monoclinic GaSr2Te4 (P21/m, no. 11) was studied in PBEsol, where its heat of formation equals -1.04 eV/atom.
Ni4CuAl3 (P4/mmm) was studied in mBEEF (remark: doubtful: it includes the strain energy of another functional's geometry), where its heat of formation equals -0.59 eV/atom.
Within PET-MAD-S 1.6+D3(BJ) (machine-learned potential), a sheet of W2S3Se (P21/m) (1 layer) is found to have a heat of formation of -0.83 eV/atom.
trigonal AlGe2InSr (P3m1, no. 156) was studied in PBEsol, where its heat of formation equals -0.34 eV/atom.
Within PBEsol, tetragonal Al2SeSi (I-42d, no. 122) is found to have a heat of formation of -0.26 eV/atom.
tetragonal MgPtZr2 (P4mm, no. 99) was studied in r²SCAN+SOC (remark: doubtful: it includes the strain energy of another functional's geometry), where its heat of formation equals -0.55 eV/atom.
orthorhombic PtRhW (Imm2, no. 44) was studied in vdW-DF3-opt1 (remark: doubtful: it includes the strain energy of another functional's geometry), where its heat of formation equals -0.33 eV/atom.
Within r2SCAN, Sn2Cd6TeSSe6 (Amm2) is found to have a heat of formation of -0.55 eV/atom.
Within r2SCAN, orthorhombic CdPb2S3 (Cmcm, no. 63) is found to have a heat of formation of -0.68 eV/atom.
Within vdW-DF3-opt2, Pd5Cu4 (I4/mmm) (remark: doubtful: it includes the strain energy of another functional's geometry) is found to have a heat of formation of -0.08 eV/atom.
Cs2MgCl4 (I4/mmm) was studied in PBEsol, where its heat of formation equals -2.03 eV/atom.
Within PBEsol, cubic Rh4Sm3Y (Im-3m, no. 229) is found to have a heat of formation of -0.51 eV/atom.
CaRuCuSi2 (I-4m2) was studied in r2SCAN, where its heat of formation equals -0.55 eV/atom.
Within LDA, rhombohedral Ag2Cu5Ni (R3m, no. 160) (remark: doubtful: it includes the strain energy of another functional's geometry) is found to have a heat of formation of 0.14 eV/atom.
Within r²SCAN+D3(BJ), tetragonal AgCd2GaO4 (I-42m, no. 121) (remark: doubtful: it includes the strain energy of another functional's geometry) is found to have a heat of formation of -1.26 eV/atom.
Within BEEF-vdW, BaCaCdPAs (Cmc21) (remark: doubtful: it includes the strain energy of another functional's geometry) is found to have a heat of formation of -0.97 eV/atom.
Within r²SCAN+rVV10, orthorhombic FeO4Se (Pmn21, no. 31) (remark: not the ground state; doubtful: it includes the strain energy of another functional's geometry) is found to have a heat of formation of -0.94 eV/atom.
orthorhombic Ir5Ru (Cmmm, no. 65) was studied in HSE06 (remark: doubtful: it includes the strain energy of another functional's geometry), where its heat of formation equals -0.02 eV/atom.
hexagonal LaO3Sc (P-6m2, no. 187) was studied in PBEsol, where its heat of formation equals -3.27 eV/atom.
Within LDA, MgZnIn (P-6m2) (remark: doubtful: it includes the strain energy of another functional's geometry) is found to have a heat of formation of 0.00 eV/atom.
Within HSE06, monoclinic Ca5MgS6 (C2/m, no. 12) is found to have a heat of formation of -2.18 eV/atom.
orthorhombic Fe2HfO6Pb (Pmn21, no. 31) was studied in PBEsol (remark: not the ground state; doubtful), where its heat of formation equals -1.80 eV/atom.
Within r2SCAN, tetragonal AlAsIn4P4 (I-4m2, no. 119) is found to have a heat of formation of -0.43 eV/atom.
tetragonal PtSrZn (P4/nmm, no. 129) was studied in PBEsol, where its heat of formation equals -0.64 eV/atom.